CsZnScF6 (space group Imma) by r²SCAN → electron effective mass m* 4.00 m0
monoclinic BaS3O9 (space group P2_1) by r²SCAN → electron effective mass m* 16.00 m0
Ba2Tb2Mn4O11 (space group Ibam) by r2SCAN+U → electron effective mass m* 1.50 m0
Mn13Cr3O32 (space group C2/m) by r2SCAN+U → electron effective mass m* 8.30 m0
rhombohedral PbMn(SeO4)2 (space group R32) by r2SCAN+U → electron effective mass m* 0.66 m0
Sr4Sn3VO12 (space group Fmmm) by r2SCAN+U → electron effective mass m* 4.10 m0
Li16Nb2ON8 (space group R-3) by r²SCAN → electron effective mass m* 1.20 m0
monoclinic Bi2Te3 (space group C2/m) by HSE06+SOC → electron effective mass m* 0.13 m0 [lab value: Bi2Te3 (tetradymite, R-3m): electron mass 0.58 m_e (density-of-states)]
rhombohedral Ba3Sc4O9 (space group R-3m) by r²SCAN → electron effective mass m* 2.10 m0
monoclinic CsRe3Se4Br2 (space group P2_1/c) by r2SCAN+rVV10 → electron effective mass m* 1.20 m0
monoclinic Tl2ThBr4Cl2 (space group C2/m) by r2SCAN+rVV10 → electron effective mass m* 0.52 m0
triclinic KLi3PbO4 (space group P-1) by r²SCAN → electron effective mass m* 0.55 m0
monoclinic CsVO2(SeO3) (space group P2_1) by r²SCAN → electron effective mass m* 21.00 m0
ThNBr (space group P4/nmm) by r2SCAN+rVV10 → electron effective mass m* 0.69 m0
CsTl3Cl4 (space group Cmmm) by r2SCAN+rVV10 → electron effective mass m* 0.47 m0
trigonal SrHoIO6 (space group P-31c) by r²SCAN → electron effective mass m* 0.71 m0
C19H14O3 (space group P-1) by r2SCAN+rVV10 → electron effective mass m* 4.70 m0
monoclinic C18H11F (space group P2_1) by r2SCAN+rVV10 → electron effective mass m* 5.00 m0
K4La3PrS8 (space group R-3m) by r2SCAN+rVV10 → electron effective mass m* 0.74 m0
monoclinic NaZrVO5 (space group C2/c) by r²SCAN → electron effective mass m* 1.50 m0
RuTeSe (space group P21/c) by r²SCAN → electron effective mass m* 0.88 m0
orthorhombic Mg2PdO4 (space group Cmmm) by r²SCAN → electron effective mass m* 0.99 m0
Na2CeGeTe4 (space group P2/m) by r2SCAN+rVV10 → electron effective mass m* 28.00 m0
monoclinic Ba2Cu3O6 (space group P2/m) by r²SCAN → electron effective mass m* 2.10 m0
tetragonal KAg2PS4 (space group I-42m) by r²SCAN → electron effective mass m* 0.27 m0
monoclinic Ge2Se3S (space group Cm) by r2SCAN+rVV10 → electron effective mass m* 0.53 m0
orthorhombic CaZnBr4 (space group Cmcm) by r2SCAN+rVV10 → electron effective mass m* 0.48 m0
trigonal BaCu2GeS4 (space group P3_121) by r²SCAN → electron effective mass m* 0.31 m0
triclinic Cu5O4(PO4)2 (space group P-1) by r²SCAN → electron effective mass m* 5.20 m0
Na2NiSeS (space group Cmc21) by r²SCAN → electron effective mass m* 0.85 m0
tetragonal CsLiAg2Cl4 (space group I-42m) by r2SCAN+rVV10 → electron effective mass m* 0.42 m0
Rb3Y(BO3)2 (space group P-3m1) by r²SCAN → electron effective mass m* 0.56 m0